Calculated properties

crystal; space group; case; functional; result
Ge₃BiGaTe₆; Cm; neutral missing Te atom (v_Te) (site 5 of 6), 33-atom supercell; optB86b-vdW; density of states within about 0.4 eV of the Fermi energy 0.355 states/eV per atom
AlCu₂Ni; R3m; (11-20) facet, 5.2 Å slab; GGA-PBEsol; work function φ 4.32 eV